formula  case  functional  remark  ¹⁷O C_Q [MHz]
amorphous-phase InGaZnO₄  O atom (bonded to 1 In, 1 Ga and 2 Zn; 2.42 Å from the defect) at an O vacancy holding one H (charge -1; as H on metal; the missing O was bonded to 2 In and 1 Zn; nearest metals In at 2.0 Å, In at 2.1 Å, Zn at 2.4 Å, Ga at 2.8 Å and Ga at 2.9 Å)  HSE06 on r²SCAN geometries  such values missed their lab check; a learned potential made the glass; metals trap two of the electrons, and in HSE06 such forms are almost never as stable as charge +1  2.87